First-principles data

Task: estimate the HSE06 hybrid DFT result for an Au-on-Ti substitution (AuTi) in barium titanium oxide (BaTiO₃) [Amm2, no. 38] (on 1 of 6 sublattice sites).
Answer: substitution energy 11.57 eV

Task: estimate the r²SCAN+SOC result for a Se-on-B substitution (SeB) (6-fold site) in Ru₂B₃ [P6₃/mmc, no. 194] (on 1 of 24 sublattice sites) (remark: doubtful: it includes the strain energy of another functional's geometry).
Answer: substitution energy 4.24 eV

Task: estimate the PET-MAD-S 1.6 (machine-learned potential) result for a Ta-on-Sc substitution (TaSc) (site 2 of 2) in MgSc₄In₃ [Pmma, no. 51] (on 1 of 16 sublattice sites).
Answer: substitution energy 1.75 eV

Q: What does r2SCAN meta-GGA give for a Ga-on-Ge substitution (GaGe) in Pd₂Ge [I4/mmm, no. 139] (on 1 of 8 sublattice sites)?
A: The substitution energy is -0.26 eV.

Task: estimate the r²SCAN+SOC result for a Pb-on-Bi substitution (PbBi) in Y₃Sc₃RuBi₂ [P31m, no. 157] (on 1 of 6 sublattice sites) (remark: doubtful: it includes the strain energy of another functional's geometry).
Answer: substitution energy 0.31 eV

Task: estimate the MACE-MPA-0 (machine-learned potential) result for a Zr-on-Sn substitution (ZrSn) in stannite-type copper zinc tin sulfide (on 1 of 4 sublattice sites).
Answer: substitution energy -2.66 eV

Q: What does DFT (PBEsol) give for Cl substituting for Br in Fr2LuAgBr6 [I4/mmm] (1 in 18)?
A: The substitution energy is -0.32 eV.

Task: estimate the r²SCAN+SOC result for a Bi-on-Sn substitution (BiSn) in tin ditelluride (SnTe₂) [P6₃mc, no. 186] (on 1 of 8 sublattice sites) (remark: doubtful: it includes the strain energy of another functional's geometry).
Answer: substitution energy 0.53 eV

Q: What does DFT-LDA give for a S-on-Se substitution (SSe) in chalcopyrite silver aluminum diselenide (on 1 of 16 sublattice sites) (remark: doubtful: it includes the strain energy of another functional's geometry)?
A: The substitution energy is -0.52 eV.

Q: What does SevenNet-0 (machine-learned potential) give for a Se-on-S substitution (SeS) (site 1 of 2) in Bi₂S₃O₁₂ [C2/c, no. 15] (on 1 of 6 sublattice sites)?
A: The substitution energy is 3.14 eV.

Q: What does r2SCAN meta-GGA give for a Pb-on-Ge substitution (PbGe) (site 2 of 3) in Y₂CuNi₃Ge₄ [P4̄m2, no. 115] (on 1 of 12 sublattice sites)?
A: The substitution energy is 1.73 eV.

Task: estimate the PET-MAD-S 1.6 (machine-learned potential) result for a Rb-on-Ba substitution (RbBa) (10-fold site) in Ba₂GeBi₂ [C2/m, no. 12] (on 1 of 12 sublattice sites).
Answer: substitution energy 1.50 eV

Task: estimate the DFT (PBEsol) result for Sb substituting for Ge (4-fold site) in BaIrGe3 [I4mm] (1 in 15).
Answer: substitution energy 0.01 eV

Task: estimate the r2SCAN meta-GGA result for a Pd-on-Ag substitution (PdAg) in SrAu₂Ag₂ [I4/mmm, no. 139] (on 1 of 10 sublattice sites).
Answer: substitution energy -0.30 eV

Q: What does SOGGA give for a Cu-on-Au substitution (CuAu) in Y₃Ru₂Au [P4/mmm, no. 123] (on 1 of 4 sublattice sites) (remark: doubtful: it includes the strain energy of another functional's geometry)?
A: The substitution energy is 1.26 eV.

Q: What does r2SCAN meta-GGA give for Ge substituting for Ga in AgCd2GaS2Se2 [Pm] (1 in 4)?
A: The substitution energy is 1.00 eV.

Task: estimate the HSE06 hybrid DFT result for a Sr-on-Ca substitution (SrCa) in CaLaPd₅P₂ [P4/mmm, no. 123] (on 1 of 4 sublattice sites).
Answer: substitution energy 0.58 eV

Task: estimate the AM05 result for an As-on-Ge substitution (AsGe) (next to 2 Ge and 6 Sc) in scandium digermanide (ScGe₂) [Cmcm, no. 63] (on 1 of 36 sublattice sites) (remark: doubtful: it includes the strain energy of another functional's geometry).
Answer: substitution energy -0.51 eV

Q: What does r²SCAN+D3(BJ)-ATM+SOC give for an I-on-S substitution (IS) (site 4 of 7) in CdZn₆S₇ [R3m, no. 160] (on 1 of 21 sublattice sites) (remark: doubtful: it includes the strain energy of another functional's geometry)?
A: The substitution energy is 2.96 eV.

Q: What does r2SCAN meta-GGA give for a Ru-on-Ir substitution (RuIr) (next to 6 Ir, 4 Mg and 4 Zr) in MgZr₂Ir₃ [P4/mmm, no. 123] (on 1 of 12 sublattice sites)?
A: The substitution energy is 0.40 eV.

Task: estimate the r2SCAN meta-GGA result for a Li-on-Ti substitution (LiTi) in Ti₄Co₇Ge₆ [Im3̄m, no. 229] (on 1 of 8 sublattice sites).
Answer: substitution energy 1.05 eV

Q: What does PET-OMat-S (machine-learned potential) give for a Ga-on-Ge substitution (GaGe) in AgCuHgGeTe₄ [I4̄, no. 82] (on 1 of 4 sublattice sites)?
A: The substitution energy is -0.66 eV.

Q: What does r²SCAN+D3(BJ) give for an Ir-on-Ga substitution (IrGa) in cubic gallium(III) antimonide (on 1 of 16 sublattice sites) (remark: doubtful)?
A: The substitution energy is 1.97 eV.

Q: What does r2SCAN meta-GGA give for Si substituting for P in CoPSe [Pca21] (1 in 8)?
A: The substitution energy is 1.36 eV.